Simulation summary

gaseous SnCl(OH)3, name: chlorotrihydroxotin; ωB97M-V//ωB97X-D3(BJ); Sn 5s component of the MO hosting the attached electron after geometry relaxation of the anion: 32 %; O 2p component of the MO hosting the attached electron after geometry relaxation of the anion: 23 %; Sn 5p component of the MO hosting the attached electron after geometry relaxation of the anion: 20 %; Cl 3p component of the MO hosting the attached electron after geometry relaxation of the anion: 16 %; fraction of the relaxed anion's excess-electron orbital outside the occupied free-atom shells: 5 %; RMS radius of the excess-electron orbital in the relaxed anion: 2.1 angstrom
gaseous SnF4(py), name: tetrafluoro(pyridine)tin; ωB97M-V//ωB97X-D3(BJ); Sn 5s component of the MO hosting the attached electron after geometry relaxation of the anion: 42 %; F 2p component of the MO hosting the attached electron after geometry relaxation of the anion: 27 %; Sn 5p component of the MO hosting the attached electron after geometry relaxation of the anion: 18 %; fraction of the relaxed anion's excess-electron orbital outside the occupied free-atom shells: 5 %; RMS radius of the excess-electron orbital in the relaxed anion: 1.9 angstrom